zinc-blende ZnS (space group F-43m), Ag on Zn's site next to interstitial H, in its lowest form at each charge by HSE06 (remark: not checked against measurements) -> lowest principal elastic dipole moment at charge +1 and EF = Ev (positive sign: defect expands the lattice) 4.4 eV, middle principal elastic dipole moment at charge +1, Fermi level at VBM (sign convention: positive expands the crystal) 10.0 eV, largest eigenvalue of the defect force-dipole tensor at charge +1, with the Fermi level at the valence band edge (positive when the defect expands the lattice) 10.6 eV
rock-salt magnesium monoxide, Li at the Mg position complexed with Li at the Mg position (Li_Mg–Li_Mg), in its lowest form at each charge by DD-r2SCAN (remark: the supercell may bias an open shell's anisotropy; not checked against measurements) -> lowest principal elastic dipole moment at charge -1 and EF = Ev (positive sign: defect expands the lattice) -1.6 eV, middle principal elastic dipole moment at charge -1, Fermi level at VBM (sign convention: positive expands the crystal) 1.1 eV, largest eigenvalue of the defect force-dipole tensor at charge -1, with the Fermi level at the valence band edge (positive when the defect expands the lattice) 4.0 eV
β-trisilicon tetranitride (space group P63/m, #176), C at the N position complexed with Si on the N site (C_N–Si_N), in its lowest form at each charge by DD-r2SCAN (remark: the pair may not be bound; not checked against measurements) -> lowest principal elastic dipole moment at charge -2 and EF = Ev (positive sign: defect expands the lattice) 5.7 eV, middle principal elastic dipole moment at charge -2, Fermi level at VBM (sign convention: positive expands the crystal) 33.3 eV, largest eigenvalue of the defect force-dipole tensor at charge -2, with the Fermi level at the valence band edge (positive when the defect expands the lattice) 41.2 eV
diamond cubic Si (space group Fd-3m), Sb on Si's site next to Te on Si's site, in its lowest form at each charge by r2SCAN -> lowest principal elastic dipole moment at charge +1 and EF = Ev (positive sign: defect expands the lattice) 12.8 eV, middle principal elastic dipole moment at charge +1, Fermi level at VBM (sign convention: positive expands the crystal) 12.8 eV, largest eigenvalue of the defect force-dipole tensor at charge +1, with the Fermi level at the valence band edge (positive when the defect expands the lattice) 18.5 eV
sapphire (aluminum(III) oxide), Cl at the O position complexed with Si at the Al position (Cl_O–Si_Al), in its lowest form at each charge by r2SCAN (remark: the pair may not be bound; not checked against measurements) -> lowest principal elastic dipole moment at charge +2 and EF = Ev (positive sign: defect expands the lattice) 8.0 eV, middle principal elastic dipole moment at charge +2, Fermi level at VBM (sign convention: positive expands the crystal) 10.8 eV, largest eigenvalue of the defect force-dipole tensor at charge +2, with the Fermi level at the valence band edge (positive when the defect expands the lattice) 31.1 eV
wurtzite gallium mononitride (space group P63mc, #186), Os at the Ga position (Os_Ga), in its lowest form at each charge by HSE06 (remark: not checked against measurements) -> lowest principal elastic dipole moment at charge +1 and EF = Ev (positive sign: defect expands the lattice) 1.5 eV, middle principal elastic dipole moment at charge +1, Fermi level at VBM (sign convention: positive expands the crystal) 6.2 eV, largest eigenvalue of the defect force-dipole tensor at charge +1, with the Fermi level at the valence band edge (positive when the defect expands the lattice) 6.2 eV
2H-aluminium nitride, Sc at the Al position complexed with Zr at the Al position (Sc_Al–Zr_Al), in its lowest form at each charge by r2SCAN (remark: not checked against measurements) -> lowest principal elastic dipole moment at charge +1 and EF = Ev (positive sign: defect expands the lattice) 18.8 eV, middle principal elastic dipole moment at charge +1, Fermi level at VBM (sign convention: positive expands the crystal) 20.8 eV, largest eigenvalue of the defect force-dipole tensor at charge +1, with the Fermi level at the valence band edge (positive when the defect expands the lattice) 21.6 eV
monoclinic hafnium(IV) oxide, C at the O position complexed with Nb at the Hf position (C_O–Nb_Hf), in its lowest form at each charge by HSE06 (remark: not checked against measurements) -> lowest principal elastic dipole moment at charge -1 and EF = Ev (positive sign: defect expands the lattice) -0.7 eV, middle principal elastic dipole moment at charge -1, Fermi level at VBM (sign convention: positive expands the crystal) 0.8 eV, largest eigenvalue of the defect force-dipole tensor at charge -1, with the Fermi level at the valence band edge (positive when the defect expands the lattice) 4.9 eV
red copper oxide (Cu2O) (space group Pn-3m, #224), Mg at the Cu position complexed with a vacant Cu site (Mg_Cu–Va_Cu), in its lowest form at each charge by HSE06 (remark: not checked against measurements) -> algebraically smallest eigenvalue of Pij, the elastic dipole tensor, in the 0 charge state (positive if the crystal expands) -16.9 eV, intermediate eigenvalue of the elastic dipole tensor in charge state 0 (positive for lattice expansion) -11.9 eV, largest principal value of the elastic dipole tensor in charge state 0 (positive for lattice expansion) -10.5 eV
baddeleyite (zirconium(IV) oxide), La at the Zr position complexed with Si at the Zr position (La_Zr–Si_Zr), in its lowest form at each charge by r2SCAN (remark: not checked against measurements) -> lowest principal elastic dipole moment at charge -1 and EF = Ev (positive sign: defect expands the lattice) -0.1 eV, middle principal elastic dipole moment at charge -1, Fermi level at VBM (sign convention: positive expands the crystal) 18.0 eV, largest eigenvalue of the defect force-dipole tensor at charge -1, with the Fermi level at the valence band edge (positive when the defect expands the lattice) 21.6 eV
cubic zinc monoselenide, Au at the Zn position (Au_Zn), in its lowest form at each charge by DD-r2SCAN (remark: not checked against measurements) -> lowest principal elastic dipole moment at charge +1 and EF = Ev (positive sign: defect expands the lattice) 0.9 eV, middle principal elastic dipole moment at charge +1, Fermi level at VBM (sign convention: positive expands the crystal) 1.7 eV, largest eigenvalue of the defect force-dipole tensor at charge +1, with the Fermi level at the valence band edge (positive when the defect expands the lattice) 6.9 eV
bixbyite diindium trioxide, Mg at the In position complexed with Mg at the In position (Mg_In–Mg_In), in its lowest form at each charge by HSE06 (remark: not checked against measurements) -> algebraically smallest eigenvalue of Pij, the elastic dipole tensor, in the 0 charge state (positive if the crystal expands) -12.2 eV, intermediate eigenvalue of the elastic dipole tensor in charge state 0 (positive for lattice expansion) -7.6 eV, largest principal value of the elastic dipole tensor in charge state 0 (positive for lattice expansion) -3.6 eV
α-beryllium monoxide, Ti at an interstitial site (Ti_i), in the lowest form on its migration path by r2SCAN (remark: the supercell may bias an open shell's anisotropy; not checked against measurements) -> lowest principal elastic dipole moment at charge +2 and EF = Ev (positive sign: defect expands the lattice) 24.6 eV, middle principal elastic dipole moment at charge +2, Fermi level at VBM (sign convention: positive expands the crystal) 24.8 eV, largest eigenvalue of the defect force-dipole tensor at charge +2, with the Fermi level at the valence band edge (positive when the defect expands the lattice) 32.6 eV
zinc-blende InP (space group F-43m), Mg on In's site next to P on In's site, in its lowest form at each charge by HSE06 -> lowest principal elastic dipole moment at charge -1 and EF = Ev (positive sign: defect expands the lattice) -9.8 eV, middle principal elastic dipole moment at charge -1, Fermi level at VBM (sign convention: positive expands the crystal) -9.4 eV, largest eigenvalue of the defect force-dipole tensor at charge -1, with the Fermi level at the valence band edge (positive when the defect expands the lattice) -0.1 eV
zinc-blende gallium monophosphide (space group F-43m, #216), Cd at the Ga position complexed with H at an interstitial site (Cd_Ga–H_i), in its lowest form at each charge by HSE06 (remark: the pair may not be bound; not checked against measurements) -> lowest principal elastic dipole moment at charge -2 and EF = Ev (positive sign: defect expands the lattice) 5.4 eV, middle principal elastic dipole moment at charge -2, Fermi level at VBM (sign convention: positive expands the crystal) 7.5 eV, largest eigenvalue of the defect force-dipole tensor at charge -2, with the Fermi level at the valence band edge (positive when the defect expands the lattice) 7.6 eV
alpha-quartz germanium(IV) oxide, Ar at an interstitial site (Ar_i), in the lowest form on its migration path by PBEsol (remark: not checked against measurements) -> algebraically smallest eigenvalue of Pij, the elastic dipole tensor, in the 0 charge state (positive if the crystal expands) 4.2 eV, intermediate eigenvalue of the elastic dipole tensor in charge state 0 (positive for lattice expansion) 5.8 eV, largest principal value of the elastic dipole tensor in charge state 0 (positive for lattice expansion) 14.4 eV